DFT results

Gd2W4O15 (space group P2_1/c, #14) was studied in r²SCAN, where its mean Bader charge (Gd) equals 2.31 e, its mean Bader charge (W) equals 3.01 e and its mean Bader charge (O) equals -1.11 e.
Within r²SCAN, Sc3Ni2Si3 (space group Cmcm) is found to have a states at the Fermi level of 0.31 per eV per atom.
Within r²SCAN, RbLaCuO3 (space group C2/m, #12) is found to have an electron mass (along b) of 0.67 m_e and an electron mass (at 3° from a) of 21 m_e.
C21H30CuF6Sb (space group R3, #146) was studied in r2SCAN+SOC, where its valence spin splitting equals 13 meV and its conduction spin splitting equals 0.00 meV.